Simulation summary

[ωB97M-V//r²SCAN+rVV10] AlCl3 adsorbed on dehydrated a-SiO2 with strained, exposed Si sites and a free OH density of 1.4 nm⁻², molecular adsorbate, areal density 0.69 nm⁻² (remark: the same calculation in r2SCAN+rVV10 missed its lab check; one small patch, and a learned potential made the glass; the surface is metastable, as it has a lower form; at best metastable, as a reacted form is lower in r2SCAN+rVV10): adsorption energy (against half a free Al2Cl6 molecule) = -0.93 eV
[ωB97M-V//r²SCAN+rVV10] AlMe3 adsorbed on GaN(0001), with OH on three in four of the top Ga atoms and H2O on the rest, molecular adsorbate, areal density 0.95 nm⁻² (remark: not checked against measurements; the slab has an unscreened polarization field; the surface is metastable, as it has a lower form; at best metastable, as a reacted form is lower in r2SCAN+rVV10): adsorption energy (against half a free Al2Me6 molecule) = -0.79 eV